First-principles data

Formula	Space group	System	Theory	Remark	Result
Sr2InTaO6	C2/m	Ti on Ta's site	r²SCAN with HSE06 band edges	further charges may be stable	(−1/0) charge transition level above the VBM 1.16 eV; (−1/0) charge transition level below the CBM 4.56 eV; (−2/−1) charge transition level above the VBM 5.42 eV; (−2/−1) charge transition level below the CBM 0.31 eV
diamond-cubic Ge	Fd-3m	Si on Ge's site next to Si on Ge's site	HSE	-	binding energy of the complex ((Si$_{Ge}$-Si$_{Ge}$)$^{0}$ formed from Si$_{Ge}^{0}$ + Si$_{Ge}^{0}$, positive if bound) 0.00 eV
TbAl3Cl12	P3112	Cl vacancy, site 6c at 0.01 0.18 0.51	r²SCAN+rVV10 with HSE06 band edges	-	ZPL energy for hole capture by the 0 charge state 3.59 eV; Franck–Condon shift for hole capture at charge 0 1.70 eV; emission maximum assuming radiative hole capture by a center of charge 0 1.89 eV; emission FWHM at room temperature for hole capture in charge state 0 0.73 eV
Cu(SCN)2	P-1	(101) surface, ending in Cu(SCN)2 over Cu(SCN)2	r²SCAN+rVV10	-	directionally averaged tensile surface stress 0.0 N/m
HoAuPb	F-43m	(111) surface, ending in Ho over Au	r²SCAN	-	work function φ 3.22 eV
Rb$_2$Zn$_2$AsP	P$\bar{6}$m2, #187	-	r²SCAN+rVV10 with HSE06 band edges	-	p-type Fermi-level pinning energy relative to the valence band maximum -0.95 eV; depth of the n-type pinning level below E$_C$ -0.61 eV
(100)-oriented Ta$_4$Fe$_4$Si$_7$ surface	I4/mmm, #139	top layer 3 Si, then Ta	r²SCAN	-	work function φ 4.94 eV
Al$_5$C$_3$N	P6$_3$mc, #186	nitrogen-on-aluminum antisite (N$_{Al}$), site 2b at 1/3 2/3 0.89	r²SCAN with HSE06 band edges	further charges may be stable	unpaired-spin count for q = 0 0.00; unpaired-spin count for q = -1 1; unpaired-spin count for q = -2 2